First-principles data

Compound; Symmetry; Case; Functional; Result
BeCN2; I-42d; -; HSE; cell volume per atom 9.5 A^3/atom
LiZnIn; C2/m; -; SOGGA; near-Fermi-level density of states (DOS, window half-width ≈ 0.2 eV) 0.224 states/eV per atom
NbTa2Ge2Si4; Fmm2; -; r²SCAN; Debye characteristic temperature from elastic data 537.0 K
C28H22O2S4; P21/c; under 1.5 GPa pressure; HLE17; electron effective mass 2.70 m_0